[r²SCAN] N_O point defect close to the interface of amorphous SiO2 on amorphous InGaZnO4, 6.3 Å deep in a-InGaZnO4, measured from interface 2 (remark: one site in one model; a metastable level in HSE06; the glass itself may hold the carrier; includes a wider rearrangement of the stack; the same calculation in HSE06 missed its lab check): transition level above valence band of amorphous InGaZnO4 (+2/+1) = 1.43 eV